{"formula": "V5S4", "sg": "I4/m", "xc": "DFT-PBEsol", "formation energy [eV per atom]": -1.06}
{"formula": "HgSnSr", "sg": "No. 186", "xc": "DFT-PBEsol", "formation energy [eV per atom]": -0.64}
{"formula": "BiIn10Sn4", "sg": "No. 87", "xc": "r2SCAN+SOC", "remark": "doubtful: it includes the strain energy of another functional's geometry", "formation energy [eV per atom]": 0.07}
{"formula": "CaN4O8Ta4Zn3", "sg": "No. 111", "xc": "DFT (LDA)", "remark": "doubtful: it includes the strain energy of another functional's geometry", "formation energy [eV per atom]": -1.92}
{"formula": "CoMn2Ta2V", "sg": "No. 63", "xc": "SevenNet-0 (machine-learned potential)", "formation energy [eV per atom]": -0.27}
{"formula": "CaGa6Ni2Pd2", "sg": "No. 38", "xc": "PET-OMat-S (machine-learned potential)", "formation energy [eV per atom]": -0.50}
{"formula": "Al3Cu3Se8Si", "sg": "No. 81", "xc": "DFT-PBEsol", "formation energy [eV per atom]": -0.56}
{"formula": "BaBiFS2", "sg": "No. 129", "xc": "DFT (r2SCAN)", "formation energy [eV per atom]": -1.98}